First-principles data

Fe_{Ga}-B_{Ga} in GaN (charge 0, C1 symmetry, local vibrational mode: the 2nd highest of 7) was studied in r2SCAN meta-GGA (remark: may lie within the host's longitudinal optical band), where its share of the mode's kinetic energy (on the defect's B) equals 0.35, its share of the mode's kinetic energy (on an N 1.66 Å from the defect's B) equals 0.13, its share of the mode's kinetic energy (on an N 1.65 Å from the defect's B) equals 0.11, its share of the mode's kinetic energy (on an N 1.68 Å from the defect's B) equals 0.08, its share of the mode's kinetic energy (on an N 1.67 Å from the defect's B) equals 0.03 and its angle of the motion from the c axis (for the defect's B) equals 48 degrees.
gaseous SiFBrI (name: bromofluoroiodosilyl radical) was studied in binary-encounter-Bethe (BEB) theory on G0W0 levels//ωB97X-D3(BJ) (remark: not checked against measurements), where its total electron-impact ionization cross section at 70 eV equals 13.2 Å², its total electron-impact ionization cross section at 100 eV equals 12.5 Å², its total electron-impact ionization cross section at 200 eV equals 9.48 Å², its total electron-impact ionization cross section at 500 eV equals 5.40 Å² and its total electron-impact ionization cross section at 1000 eV equals 3.24 Å².
Within ωB97X-D3(BJ), an intermediate of the gas-phase oxidative addition MoHCp(CO)2 + H2 → MoH3Cp(CO)2 (in the singlet state, with the new bonds and those yet to be cleaved) is found to have a H-H distance (bond that the reaction breaks) of 0.89 Å, a H-H Mayer bond order (bond that the reaction breaks) of 0.59, a Mo-H distance (shorter bond that the reaction forms) of 1.79 Å, a Mo-H Mayer bond order (shorter bond that the reaction forms) of 0.37, a Mo-H distance (longer bond that the reaction forms) of 1.81 Å and a Mo-H Mayer bond order (longer bond that the reaction forms) of 0.33.
Within HSE06 on r²SCAN geometries, a Ga atom (bonded to 4 O; 2.42 Å from the defect) at an O vacancy (charge +2; the missing O was bonded to 2 Ga and 1 Zn; nearest metals Zn at 1.8 Å, Ga at 2.0 Å, Ga at 2.4 Å, Ga at 3.0 Å and Zn at 3.2 Å) in amorphous Ga-Zn oxide (Ga:Zn = 1:1) (remark: such values missed their lab check; a learned potential made the glass; the sign means little, as η is near 1) is found to have a quadrupole coupling C_Q of ⁷¹Ga of 23.6 MHz.
a perovskite (BaTiO3)_8 cell with Sc occupying 1 and Nb occupying 1 of the Ti positions (lowest in energy of the arrangements tried, relaxed to σij = 0, Cm space group) was studied in HSE06 on r²SCAN+rVV10 geometries (remark: not checked against measurements), where its theoretical band gap equals 3.46 eV.
Within r²SCAN on r²SCAN+rVV10 geometries, a surface O atom (bonded to 2 Ta; 2.0 Å below the adsorbate-free surface's top heavy atom) beside the adsorbed product of the step O-Zr(C5H5)(NMe2)2* + H2O → O-Zr(C5H5)(NMe2)(OH)* + HNMe2 (earlier: ZrCp(NMe2)3 binds at O-H and loses NMe2 as HNMe2) on amorphous Ta2O5 with a surface OH density of 4.7 nm⁻² (surface coverage 0.79 nm⁻²) (remark: one small patch, and a learned potential made the glass; the surface is metastable, as it has a lower form; the product may have lower forms) is found to have a Bader charge of O (ground state) of -1.18 e and a Bader charge of O (with the core hole, counting its charge) of -0.73 e.
Cu randomly substituted for W in CW (P-6m2, hexagonal) (mean over directions with stationary atoms, defect-to-lattice-site ratio 2.9:100, or 6% of the tungsten positions) was studied in PBEsol + Kubo-Greenwood, where its residual resistivity equals 264 μΩ cm and its residual resistivity per defect concentration equals 90 μΩ cm per % of sites.
An In atom (bonded to 5 O; to 6 O without the defect; 3.19 Å from the defect) at an O vacancy holding two H (charge +2; as one H on metal and a hydroxyl; the missing O was bonded to 4 In; nearest metals In at 2.1 Å, In at 2.3 Å, In at 2.3 Å, In at 2.6 Å and Ga at 3.5 Å) in amorphous In-Ga-Zn-O (In:Ga:Zn = 3:1:2) was studied in r2SCAN meta-GGA (remark: such values missed their lab check, which had only other elements; a learned potential made the glass), where its quadrupole coupling C_Q of ¹¹⁵In equals 72 MHz and its field-gradient asymmetry η equals 0.85.
Within PBEsol on HSE06 geometries, a Cd_{Ge} center in Ge (at the measured lattice, charge -1, spin 1/2, about Cs symmetry, nucleus: Ge with 4 Ge at 2.44 to 2.45 Å, 3.92 Å from the atom with the most spin) (remark: probably depends on the cell's size; sensitive to the k-mesh) is found to have a net spin on the atom (in its Voronoi cell) of 0.020 electrons.
Ag diffusion along the coincidence interface of Cu(111) with Si-terminated 3C-SiC(111) (matched at 13:9 surface cells, rotated by 13.9°, SiC strained by -1.4% and -1.4%) was studied in DFT (PBEsol) (remark: the same calculation in r2SCAN missed its lab check; an idealized interface), where its migration barrier of the pair of substitutional Ag and a vacancy on Cu sites (along [-101]) equals 0.74 eV and its migration barrier of the pair of substitutional Ag and a vacancy on Cu sites (along [1-21]) equals 0.74 eV.
V_{O}-V_{In} in bixbyite In2O3 (Ia-3, cubic) (6-fold O-coordinated In site, mean distance 2.19 Å, total magnetic moment 2 μB for q = +3 and 1 μB for q = +2) was studied in HSE06 hybrid DFT (remark: the same atoms are lower as another defect; the host itself traps this carrier about as well), where its transition level above valence band (+3/+2) equals 0.33 eV and its transition level below conduction band (+3/+2) equals 2.28 eV.
Within RPBE//rev-vdW-DF2, MoBr4* + H* → MoBr3* + HBr* on the Si-terminated (10-11) surface of hexagonal MoSi2 (remark: this method puts whole depositions too far uphill; the surface itself rearranges) is found to have a reaction energy (each species adsorbed separately) of 0.73 eV.